Computed values

[r2SCAN+rVV10//PBE0-D3(BJ)] gas-phase reaction SiCl2(CH3)2 → C2H6 + SiCl2 (remark: not checked against measurements): ΔH_298K of reaction = 230.5 kJ/mol
[r2SCAN-D4//PBE0-D3(BJ)] gas-phase reaction CH3C(CH3)O → CH3C(CH2)O + H (remark: not checked against measurements): ΔH_298K of reaction = 380.3 kJ/mol